Q: What does PBEsol (partly with r²SCAN force constants) + T-matrix and Boltzmann transport give for F on P's site in zinc-blende BP (space group F-43m) (charge -1, 1 unpaired electron, F relaxed off the site, no free-carrier scattering, 1e20 defects/cm³) (remark: the same calculation in r2SCAN missed its lab check on dopants that give free carriers; leaves out scattering by the defect's spin or reorientation; from a small supercell, whose images affect the defect strongly)?
A: The phonon thermal conductivity kph at 300 K for a Casimir length of 20 nm is 23.6 W/(m·K), the phonon thermal conductivity kph at 300 K for a Casimir length of 100 nm is 46.0 W/(m·K) and the phonon thermal conductivity kph at 300 K for a Casimir length of 1000 nm is 73.3 W/(m·K).

Q: What does r²SCAN+rVV10 give for the etch step (*N)2Si(OH)2 + H2O(g) + H2O(g) → (*N)Si(OH)3 + *NH + H2O(g) (H2O breaking the Si-N back bond, with a second H2O as the proton's relay; once the site has reacted with 1 H2O) on (10-10) face of beta-Si₃N₄ carrying 4.5 NH₂ and 4.5 NH groups per square nanometer (1.32 nm² cell) (remark: this method missed its lab check on barriers)?
A: The Ea (from the adsorbed state) is 2.57 eV, the saddle-point energy relative to the separated-reactant asymptote is 1.12 eV and the activation energy of the reverse reaction starting from the adsorbed products is 1.95 eV.

Task: estimate the DD-r²SCAN result for the C_O–Sc_Zr complex in monoclinic ZrO₂ (space group P2₁/c) (in its lowest form at each charge) (remark: the pair may not be bound; not checked against measurements).
Answer: lowest principal value of the elastic dipole tensor for q = -3, EF = E_VBM (positive = expansive) 6.3 eV, second-largest principal value of the elastic dipole tensor Pij at q = -3 with the Fermi level at the valence band edge (positive sign for expansion) 9.2 eV and most positive principal value of the elastic dipole tensor for charge state -3, Fermi level pinned at the VBM (positive for an expansive defect) 22.2 eV

Q: What does HSE06 + transition-state theory with a kT/h prefactor give for a near-interface oxygen vacancy at SiO₂/4H-SiC(11-20) (3.2 Å into the amorphous SiO2 from interface 1, total charge 0, reaction: Si-Si + H2 → Si-H + H-Si) (remark: one path at one site in one model; may include a change elsewhere in the stack; not checked against measurements)?
A: The log10(kf/s⁻¹) with zero-point energy correction at 125 °C is -21.1, the log10(kf/s⁻¹) with zero-point energy correction at 400 °C is -7.0, the log10 of the reverse-reaction rate per second with zero-point vibrational energy correction, 125 °C is -21.3 and the log10 of the reverse-reaction rate per second with zero-point vibrational energy correction, 400 °C is -7.1.

Task: estimate the HSE06 result for the Sc_Hf–Ta_Hf complex in monoclinic HfO₂ (charge +1, spin 1/2, about C1 symmetry, nucleus: Hf with 7 O at 2.04 to 2.21 Å, 2.14 Å from the atom with the most spin) (remark: the isotropic part lacks core polarization).
Answer: ¹⁷⁷Hf isotropic hyperfine parameter a_iso -18.9 MHz and ¹⁷⁷Hf anisotropic hyperfine parameter b (A∥ = a + 2b) -0.80 MHz

Task: estimate the transition-state theory on r²SCAN+rVV10 result for the reaction Si-O + HBr → Si-Br + H-O of one molecule with one Si-O bond in SiO₂ glass of ordinary density modelled by the bond-switching method (at one 1.6 Å bond picked as typical, with the attacked Si bonded to 4 O, and the leaving O to 2 Si at an angle of 155° to the bond) (remark: not checked against measurements; the glass is a bond-switching model; may be several orders of magnitude too high; the attacked bond doesn't fully break; no tunnelling or back reaction).
Answer: log10 of the rate constant in s⁻¹ from the pre-reaction complex at 25 °C -13.0 and log10 per-bond rate (s⁻¹, equilibrated with 1 bar of gas, 25 °C) -28.7

Q: What does HSE06 give for the C_Si–Ga_Si complex in 4H-SiC (in its lowest form at each charge) (remark: not checked against measurements)?
A: The change in defect formation energy at -1.5% volumetric strain under hydrostatic deformation, charge state 0 is -127 meV, the change in defect formation energy at +1.5% volumetric strain under hydrostatic deformation, charge state 0 is 120 meV, the change in defect formation energy at -2% biaxial strain in the (001) plane for charge state 0 is -407 meV, the change in defect formation energy at +2% biaxial strain in the (001) plane for charge state 0 is 311 meV, the ΔE_form (-1% strain, uniaxial stress ∥ [100], q = 0, most stable orientation) is -103 meV and the ΔE_form (+1% strain, uniaxial stress ∥ [100], q = 0, most stable orientation) is 29 meV.

Task: estimate the r2SCAN result for amorphous La₂O₃ with one added Al atom (charge +3, mean over cells) (remark: a learned potential made the glass; a saddle is unconfirmed).
Answer: strain energy of the glass at the transition state of migration 5.92 eV

Q: What does DD-r²SCAN give for the Be_C–Ge_C complex in cubic diamond (C) (in its lowest form at each charge) (remark: the pair may not be bound)?
A: The (−1/−2) CTL above the VBM is 4.48 eV, the pressure coefficient of the energy separation from the VBM up to the (-1/-2) level is 7 meV/GPa and the pressure coefficient of the (-1/-2) transition level relative to the conduction band, as depth below the CBM is -2 meV/GPa.

Q: What does PBEsol + Landauer transport give for Mn-for-Al substitution at the Σ7 [-111] (321) symmetrical tilt GB of RuAl (CsCl prototype) (1.0 solute atoms per nm²) (remark: the same calculation in r2SCAN missed its lab check on pure metals' clean boundaries; the solute hardly binds there; the solute's site lies off the boundary plane; what a magnetic solute adds depends strongly on the functional; may not be converged)?
A: The impurity-induced excess boundary resistance (resistance × area) is 0.17 fΩ m², the resistance–area product (RA) is 1.24 fΩ m², the average reflection probability R is 62.8 % and the G/A (Landauer) is 0.5083 ×10¹⁵ S/m².

Task: estimate the PBEsol on HSE06 geometries result for the Ca_Al–La_Al complex in sapphire (Al₂O₃) (charge 0, spin 1/2, about C1 symmetry).
Answer: total aluminum spin population 0.00 electrons, total calcium spin population 0.00 electrons, total lanthanum spin population 0.04 electrons and total oxygen spin population 0.96 electrons

Task: estimate the r2SCAN result for a vacant O site near the interface of orthorhombic-phase HfO₂(100) on amorphous SiO₂ (1.8 Å into the orthorhombic HfO2 from interface 1, at a site bonded to 3 Hf) (remark: one site in one model; the same calculation in HSE06 missed its lab check).
Answer: defect effective U parameter centered on charge state 0 1.04 eV and defect effective U parameter centered on charge state -1 -0.27 eV

Task: estimate the rev-vdW-DF2 result for SiH₂Cl₂* scission to SiH₂Cl* + Cl* on Si-terminated IrSi (011) (axis convention b < a < c) precovered by 7.6 Si nm⁻² (1.57 nm² cell).
Answer: Cl-Si separation at the saddle point for the dissociating bond 2.30 Å, magnitude of the TS imaginary frequency with the slab atoms held fixed 119 cm⁻¹, total net Bader charge of the adsorbed species in the TS geometry -0.26 e and zero-point vibrational energy correction to the forward reaction barrier -0.03 eV

Q: What does LAK with a full core hole on r²SCAN geometries give for an O atom (neighbours In at 2.09 Å (which has 6 O), In at 2.12 Å (6 O), In at 2.16 Å (6 O), In at 2.26 Å (6 O)) in amorphous In₂O₃ (defect-free, quenched sample 6, 1 eV broadening, energy scale calibrated to ZnO's measured peak) (remark: such values missed their lab check; a learned potential made the glass)?
A: The X-ray absorption onset E_onset at the O K edge (0.25 Mb criterion) is 531.90 eV, the centre of gravity of the oxygen K-edge X-ray absorption spectrum over 528–548 eV is 538.43 eV, the O K-edge XANES peak energy (peak 1 of 2) is 533.3 eV and the O K-edge absorption peak energy (2nd of 2 peaks) is 540.3 eV.

Task: estimate the r2SCAN result for substitutional indium on an tantalum site in a-Ir₄₅Ta₅₅ (mean over sites) (remark: not checked against measurements; a learned potential made the glass; only 2 sites gave a value).
Answer: site-substitution energy against elemental bulk In and Ta 1.20 eV

Task: estimate the RPBE//rev-vdW-DF2 result for the reaction SiH3CH3* → CH3* + SiH3* on Si-terminated PtSi(011) (axes b < a < c) precovered with 17.7 Pt per nm² (1.58 nm² cell) (remark: not checked against measurements; an adsorbed state may be short-lived; it may split as it lands; a bond is so stretched that an adsorbate may be little more than its pieces).
Answer: surface reaction energy ΔE, each adsorbate in its own cell -1.06 eV

Q: What does BEEF-vdW on rev-vdW-DF2 geometries give for an ordered monolayer of the phosphonic acid C11H25O3P (R-PO(OH)2 → RPO3H* + H*, R = undecyl, H* on a surface anion) on bare (10-10)-oriented GaN surface (4.06 molecules per nm², 2 per cell) (remark: not checked against measurements; protons moved, so the layer isn't quite the equation's product)?
A: The energy of reaction per attached molecule starting from the unfunctionalised substrate and the gas (negative if downhill) is -4.62 eV.

Q: What does PBEsol ΔSCF on HSE06 geometries give for an O atom (bonded to 1 H at 0.97 Å, 2 Al at 1.90 to 1.92 Å and 1 Zn at 2.22 Å; bonded to the added H; 0.4 Å into the amorphous Al2O3 from the interface) at N on O's site with added H (charge +5; spin moment 1 μB; 1.1 Å into the amorphous InGaZn4O7 from the interface) in a stack of Al₂O₃ on InGaZn₄O₇ (both amorphous) (remark: atoms' shifts narrowly missed their lab check; one small model of the interface; the mean of any spin-split line; includes a wider rearrangement of the stack; atoms move off their sites)?
A: The O 1s BE shift vs. the same atom without the defect is 2.48 eV.

Q: What does PBEsol + harmonic transition-state theory on rescaled r²SCAN geometries and vibrations give for migration of the N interstitial in RuTi (space group Pm-3m) (under 1 bar of N2, as if the solution stayed dilute and no compound formed) (remark: not checked against measurements; beyond the dilute limit, so only a formal value)?
A: The log₁₀ of the permeability Φ (atoms m⁻¹ s⁻¹) at 100 °C is -2.6 and the log₁₀ of the permeability Φ (atoms m⁻¹ s⁻¹) at 400 °C is 6.6.

Q: What does RPBE give for the Ir(111)/bcc Ta(110) CSL heterointerface containing Ti (one solute atom per 0.77 nm², matched at 6:5 surface cells, rotated by 19.5°, Ta strained by 0.8% and -1.3%) (remark: the same calculation in r2SCAN missed its lab check; an idealized interface, with no sites tried inside the Ta; the conductor would break within itself first)?
A: The change in Griffith work of interfacial separation per solute atom (Rice-Wang, negative if embrittling), solute on the tantalum fracture surface is 3.01 eV.

Task: estimate the LAK ΔSCF on r²SCAN geometries result for an In atom (with a share of the trapped electrons; neighbours O at 2.11, 2.22 and 2.25 Å; nearest metal In at 2.92 Å; 2.64 Å from the defect) at interstitial H (charge -1; as a hydroxyl; nearest metals Ga at 2.3 Å, Ga at 2.5 Å, In at 2.6 Å, In at 3.1 Å and In at 3.2 Å) in amorphous oxide with a metal composition of In:Ga:Zn = 3:2:1 (remark: not checked against measurements; a learned potential made the glass; metals trap two of the electrons, and in HSE06 such forms are almost never as stable as charge +1; includes a lasting rearrangement of the glass; without the cell's charged background, about 0.2 eV higher per unit of positive charge).
Answer: In 3d core-level binding energy shift relative to the In average in the defect-free film -0.24 eV

Q: What does rev-vdW-DF2 give for an ordered monolayer of the carboxylic acid C12H22O2 (R-COOH → RCOO* + ½ H2, R = undec-10-enyl) on bare Mo(110) substrate (4.09 molecules per nm², 2 per cell) (remark: not checked against measurements)?
A: The φ (uncoated substrate) is 4.84 eV.

Task: estimate the PW6B95-D3(BJ)//ωB97X-D3(BJ) result for the reactant complex of the gas-phase abstraction Co(tmeda)Cl2 + OH → Co(CH3N(CH3)CH2CHN(CH3)CH3)Cl2 + H2O (triplet; tmeda: tetramethylethylenediamine) (remark: not checked against measurements; spin-contaminated).
Answer: enthalpy at 298 K with respect to the infinitely separated reactants -130.3 kJ/mol

Q: What does HSE06 give for Sn on Si's site next to interstitial Cr in diamond cubic Si (space group Fd-3m) (charge +1, spin 5/2, about C2v symmetry)?
A: The total chromium spin population is 3.99 electrons, the total silicon spin population is 0.96 electrons and the total tin spin population is 0.05 electrons.

Q: What does r2SCAN give for interstitial Si near the interface of SiO2 on Si(001) (model 3) (0.2 Å into the amorphous SiO2 from interface 1, bonded to 2 O + 2 Si at charge +2, bonded to 1 O + 2 Si at charge 0) (remark: one site in one model; the defect moves or rebonds away from this site; its depth differs with its charge; the same calculation in HSE06 missed its lab check)?
A: The defect effective U parameter centered on charge state +1 is 0.80 eV.

Q: What does r2SCAN give for C on Si's site with added H near the interface of SiO2 on Si0.75Ge0.25(001) strained to Si (3.5 Å into the Si0.75Ge0.25 from interface 1) (remark: one site in one model; one charge is only metastable; the same calculation in HSE06 missed its lab check)?
A: The defect transition level (+1/0) above EV of Si₀.₇₅Ge₀.₂₅ is -0.39 eV.

Task: estimate the r²SCAN-D4/SMD//B3LYP-D4 result for the hydrolytic ring opening of the silicon nitride model cluster SiF₂NH(SiH₂NH) at the Si–N bond of SiF₂-NH with H₃PO₄ assistance in aqueous solution (3 further explicit waters, etchant at 1 mol/L, associative path) (remark: this method missed its lab check; in ωB97M-V/SMD it lies below a neighboring minimum, so is no barrier from that side).
Answer: free energy of the H-transfer transition state TS4 relative to the isolated reactants at 25 °C -44.7 kJ/mol

Task: estimate the r²SCAN-D4//ωB97X-D3(BJ) result for the product complex (PC) for MoH₂Cl₂ + H₂ → MoH₃Cl + HCl (protolysis, gas phase) (triplet) (remark: not checked against measurements).
Answer: enthalpy at 298 K with respect to the infinitely separated reactants 106.0 kJ/mol

Q: What does r²SCAN+rVV10//rev-vdW-DF2 give for IrCp adsorbed on Ir(111) precovered with 3.9 N per nm² (1.03 nm² cell) (remark: the same calculation in rev-vdW-DF2 missed its lab check on clean surfaces)?
A: The formation energy E_f with respect to solid iridium and gaseous CH₄ and H₂ is 5.53 eV and the shift in adsorption energy vs. the clean surface (positive if weaker) is 0.12 eV.

Q: What does r²SCAN+rVV10 give for a shorted capacitor of polar (Pca21) Hf0.5Zr0.5O2 (111) between Pt(111) electrodes (6 cation planes thick, ordered alloy, fcc Pt strained to fit the film, abrupt single-domain model, polarization counted from cubic fluorite, with 1/2 O removed for each outermost cation at its top interface, polarized away from the top interface, at the interface that the polarization points away from) (remark: not checked against measurements)?
A: The areal number density of film O to electrode Pt contacts is 2.2 per nm², the smallest interatomic separation between film-side O and electrode-side Pt is 2.18 Å, the avg. contact length, film O to electrode Pt is 2.18 Å, the areal number density of film Hf to electrode Pt contacts is 15.5 per nm², the smallest interatomic separation between film-side Hf and electrode-side Pt is 2.77 Å and the avg. contact length, film Hf to electrode Pt is 3.11 Å.

Task: estimate the LAK on r²SCAN geometries result for an O atom (bonded to 3 Ga; 2.48 Å from the defect) at interstitial H (charge -1; as H on metal; nearest metals Ga at 1.6 Å, Ga at 1.9 Å, Ga at 2.6 Å, Ga at 2.9 Å and Ga at 3.0 Å) in non-crystalline In-Ga oxide of metal composition In:Ga = 1:5 (remark: such values missed their lab check; a learned potential made the glass; usually not the lowest form at this charge).
Answer: ¹⁷O quadrupole coupling C_Q (eQV_zz/h) 5.51 MHz

Q: What does r²SCAN+rVV10 give for the band of the in-plane vibration of H bonded to three Ru (2 modes per cell) at the reacting site after the step Pt(MeCp)Me3 → C9H15Pt* + H* (Pt(MeCp)Me3 dissociates at a C-H bond of the ring's methyl) on adsorbate-free Ru(0001) (1.0 nm² cell) (remark: not checked against measurements; the product may have lower forms)?
A: The IIR per cell (E ⊥ surface) is 0.6 km/mol.